DFT results

Task: estimate the DFT-PBEsol result for stannite CZGeSe.
Answer: ΔE_f -0.34 eV/atom

Task: estimate the MACE-MPA-0 (machine-learned potential) result for RbAg3Te2 in P-3m1 (+1.6% biaxial (0001) strain at constant perpendicular cell length) (remark: doubtful: it relaxed to a cell whose proportions differ from the given one's by over 8%).
Answer: strain energy 1.748 meV per atom and ⟨σ_∥⟩ (tension positive) 0.443 GPa

Task: estimate the optB88-vdW result for Sn3S2Se2Te2 in P3m1.
Answer: atomic volume 28.3 Å³ per atom

Task: estimate the PET-OMat-S (machine-learned potential) result for In3GaSeS3 in Pm (-1% biaxial strain in the (001) plane).
Answer: min. optical phonon freq. at Γ (imag. as negative) 43.56 cm-1

Q: What does DFT-PBEsol give for TaNbAs2 in Pc?
A: The bulk modulus is 185 GPa.

Q: What does DFT-r2SCAN give for Pt3Zn2Al in Cmmm?
A: The ΔE_f is -0.76 eV/atom.

Q: What does DFT (LDA) give for sulfur(IV) oxide in P212121 (P = 8 GPa)?
A: The computed minimum direct energy gap is 2.404 eV.

Q: What does DFT-PBEsol give for NiCuZnAl in F-43m?
A: The density of electronic states g(E) within roughly 0.2 eV on either side of the Fermi level is 0.329 states/eV per atom, the ⟨v_F⟩ is 9.248 10⁵ m/s, the G_H is 52.04 GPa, the VRH-averaged elastic modulus E is 140.3 GPa, the elastic tensor component C11 is 173.3 GPa and the elastic tensor component C12 is 144.2 GPa.

Task: estimate the PET-MAD-S 1.6 (machine-learned potential) result for Co2RhNi3Mg6 in Immm (+2% biaxial (001) strain at constant perpendicular cell length) (remark: without LO-TO splitting).
Answer: ω_max(Γ) 322 cm-1

Task: estimate the DFT (LDA) result for anti-CdI2-type ditantalum carbide.
Answer: density of electronic states g(E) within roughly 0.2 eV on either side of the Fermi level 0.245 states/eV per atom

Task: estimate the DFT-HSE06 result for TiPt5P in P4/mmm.
Answer: atomic volume 15.0 Å³ per atom

Task: estimate the DFT-r2SCAN result for SiGe in Fmmm (P = 2 GPa).
Answer: computed band gap E_g 0.19 eV
Measurements on Si0.5Ge0.5 (alloy, amorphous) find an optical gap of 1.45 eV (film, hydrogenated a-Si,Ge:H, about 50 at.% Ge, glow discharge, Tauc plot).

Task: estimate the rev-vdW-DF2 result for ZrMoSe2Te2 in P-6m2.
Answer: ΔE_f -0.60 eV/atom

Task: estimate the r²SCAN+D3(BJ)-ATM result for sodium orthotantalate in C2/m.
Answer: ΔE_f -2.48 eV/atom

Task: estimate the HSE06+D3(BJ) result for scandium sesquiselenide in P-3m1.
Answer: computed band gap E_g 1.94 eV
In the lab, Sc2Se3 (Fddd) shows a band gap of 2.13 eV.

Task: estimate the PBEsol on HSE06 bands + spin-orbit coupling result for half-Heusler ScPtSb.
Answer: orientation-averaged electron mobility at 300 K 53.79 cm2/V·s and p-type carrier mobility at 300 K (orientational average) 734.5 cm2/V·s

Task: estimate the DFT-PBEsol result for TiPtZn in P4mm.
Answer: density of electronic states g(E) within roughly 0.2 eV on either side of the Fermi level 0.808 states/eV per atom, G_H 75.61 GPa, VRH-averaged elastic modulus E 196.8 GPa, elastic tensor component C11 265.4 GPa, elastic tensor component C12 118.3 GPa and elastic tensor component C13 126.7 GPa

Q: What does PET-OMat-S (machine-learned potential) give for Ag2ZnPbS4 in I-4?
A: The G_H is 15.70 GPa, the VRH-averaged elastic modulus E is 42.78 GPa, the elastic tensor component C11 is 64.98 GPa, the elastic tensor component C12 is 47.93 GPa, the elastic tensor component C13 is 44.85 GPa and the elastic tensor component C33 is 62.34 GPa.

Q: What does DFT-r2SCAN give for Ta2VFeCo2 in C2/m?
A: The computed band gap E_g is 0.00 eV.

Task: estimate the PET-OMAD-S (machine-learned potential) result for Sc2AlN3 in C2/m.
Answer: atomic volume 10.3 Å³ per atom

Q: What does r²SCAN+D3(BJ)-ATM give for zinc zirconate in Pnma?
A: The m_h* (harmonic average over directions) is 1.029 mₑ.

Q: What does HISS give for MgRuIn in Pmmm?
A: The atomic volume is 19.9 Å³ per atom.

Q: What does DFT-PBEsol give for YAgO2 in P63/mmc (P = 12 GPa)?
A: The computed band gap E_g is 2.74 eV.

Task: estimate the DFT-PBEsol result for Ga6AsP2Sb3 in C2/m (remark: without LO-TO splitting).
Answer: ω_max(Γ) 265 cm-1

Task: estimate the HISS result for Ti2Cu4Ni2B in I4/mmm.
Answer: density of electronic states g(E) within roughly 0.2 eV on either side of the Fermi level 0.587 states/eV per atom

Q: What does DFT (LDA) give for Mg3Ge2ZnO6 in Pm (remark: doubtful: it includes the strain energy of another functional's geometry)?
A: The ΔE_f is -2.17 eV/atom.

Q: What does PET-MAD-S 1.6 (machine-learned potential) give for Hf5Al in Cmmm?
A: The bulk modulus is 93 GPa.

Task: estimate the DFT-PBEsol result for Mo4GaC2As in P-6m2 (lattice fixed to that of V4GaC2As).
Answer: phonon contribution to the basal-plane electrical resistivity at 300 K 31.09 μΩ·cm, e-ph resistivity at 300 K (I ∥ c) 74.15 μΩ·cm, electron-phonon coupling strength λ 1.132 and 300 K electron mean free path 2.432 nm

Task: estimate the PET-OMat-S (machine-learned potential) result for HfMoCu in P4/nmm.
Answer: atomic volume 16.3 Å³ per atom

Q: What does DFT-PBEsol give for ScRhGe in P-62m?
A: The ΔE_f is -1.04 eV/atom.

Q: What does DFT-PBEsol give for ZrSn6 in Fm-3m?
A: The bulk modulus is 66 GPa.

Q: What does DSH give for InAlPAs in P3m1 (-1.5% uniaxial deformation along [1-100])?
A: The computed minimum direct energy gap is 2.076 eV.